DFT results

rev-vdW-DF2//r²SCAN+rVV10 predicts that the reaction Zr(C2H5)3* + F* + Zn(C2H5)2(g) → Zr(C2H5)4* + ZnF(C2H5)(g) at a top Zr atom (originally bonded to 6 F; already out on the surface, 6.4 Å from its lattice site) on F-covered monoclinic ZrO2(-111), 18.0 F atoms/nm² (in a rebuilt form of the surface, 1.33 nm² cell) (remark: not checked against measurements; includes a rearrangement of the surface; the surface has many rebuilt forms, and lower ones may exist; the surface is metastable, as it has a lower form) has a reaction energy of the ligand's uptake of 1.69 eV.